First-principles data

When a (100)-oriented orthorhombic IrTiO4 surface in Cmmm (6.4 Å slab) is calculated with DFT (LDA), the average distance from each atom to its closest neighbor is 1.878 Å, the film thickness measured between the outermost atomic centers is 5.631 Å and the shortest interatomic distance d_min is 1.825 Å.